crystal, symmetry, method, remark, result, measured
triclinic AuSbF6, P-1, PBE0, -, net magnetization 0.00 Bohr magnetons per atom, -
trigonal Co7Ni2, P-31m, DFT (r2SCAN), -, formation enthalpy 0.01 eV atom⁻¹, -
orthorhombic MoPd3, Pmmn, DFT (r2SCAN), -, G-modulus 82 GPa; Young's modulus (Y) 220 GPa, -
orthorhombic HfGeTe4, Cmc2_1, r²SCAN+rVV10, -, density 7.11 g/cm³; formation energy with respect to competing phases -14 meV/atom; E_coh 3.99 eV atom⁻¹, "density 7.35 g/cm³ (orthorhombic, 113 K, X-ray density)"
AgRhS2, P21/m, DFT (r2SCAN), -, net magnetization 0.00 Bohr magnetons per atom, -
monoclinic Mn(IO3)2, P2_1, r²SCAN+U, without scattering by spins, "κ_L along a at 300 K (BTE, r2SCAN+U) 2.24 W/(m·K); lattice thermal conductivity along the b axis at 300 K (BTE, r2SCAN+U) 1.18 W/(m·K); κ_ph ∥ c (300 K, BTE, r2SCAN with Hubbard U) 2.11 W/(m·K); lattice thermal conductivity along the most conductive direction at 300 K (BTE, r2SCAN+U) 2.26 W/(m·K); κ_l,avg (300 K, isotopically pure, BTE, r²SCAN+U) 1.84 W/(m·K)", -
chalcopyrite MgGeP2 (110), -, r²SCAN+rVV10, -, ionisation energy 5.68 eV, -
C40 TaSi2 (22-43), -, DFT (r2SCAN), -, WF 4.47 eV, TaSi2 (P6222): work function 4.71 eV (298 K)